Computed values

Sn5Ge3O8 (Cm, monoclinic), at 1 GPa by rev-vdW-DF2 → lattice constant a 4.899 Å, lattice constant b 4.605 Å, lattice constant c 23.04 Å, density 6.001 g/cm³, mean distance to the nearest neighbour 2.067 Å, shortest distance from O to its first shell of neighbours 1.934 Å
ZrMoP (P-62m), +1.6% biaxial strain in the (0001) plane by GGA-PBEsol → volume 16 Å³/atom
HfTiGe2Si2 (C2, monoclinic) by r²SCAN → formation energy -0.4 eV/atom
Al2Ga2ScN5 (R3m, rhombohedral) by MS2 → formation energy -1.1 eV/atom
In5As4Sb (R3m, rhombohedral) by MACE-MPA-0+D3(BJ) (machine-learned potential) → elastic constant C44 15.65 GPa
SnSi3Ge4 (P-43m, cubic), +2% biaxial strain in the (001) plane by DFT-LDA (remark: without LO-TO splitting) → highest zone-center phonon 378 cm-1
GaLaTe2H2 (Pmm2, orthorhombic) by PET-MAD-S 1.6 (machine-learned potential) → formation energy -0.4 eV/atom
PdCoSi2 (P21, monoclinic), +1% biaxial strain in the (100) plane by r²SCAN → volume 12 Å³/atom
AlInO3 (C2/m, monoclinic) by GGA-PBE → lattice constant a 11.34 Å, lattice constant b 3.093 Å, lattice constant c 6.644 Å, density 5.593 g/cm³, mean distance to the nearest neighbour 1.947 Å, β of the conventional cell 104.7 °
WAl6Mn4O16 (I-4, tetragonal) by r²SCAN → magnetic moment 0.0 μB/atom
PbCdO2 (P4mm, tetragonal) by rev-vdW-DF2 (remark: doubtful: the cell is unstable against strain in DFT) → elastic constant C11 68.25 GPa, elastic constant C12 92.34 GPa, elastic constant C13 19.03 GPa, elastic constant C33 23.95 GPa, elastic constant C44 6.05 GPa
Ni2YP2 (I4/mmm, tetragonal) by GGA-PBEsol → density of states within about 0.2 eV of the Fermi level 0.298 states/eV per atom, Drude plasma energy (mean over directions) 4.179 eV, Drude plasma energy (in the basal plane) 4.003 eV, Drude plasma energy (along c) 4.511 eV, resistivity times mean free path, ρλ (mean over directions) 15.17 10⁻¹⁶ Ω m², resistivity times mean free path, ρλ (in the basal plane) 16.57 10⁻¹⁶ Ω m²